DFT results

At the PBEsol level, TiO2 (anatase) ((100) film, -0.5% epitaxial strain, Imma phase) (remark: not checked against measurements) shows a strain energy referenced to the fully relaxed, stress-free cell of 1.6 meV per formula unit and a mean in-plane stress σ_∥ (tension positive) of -1.5 GPa.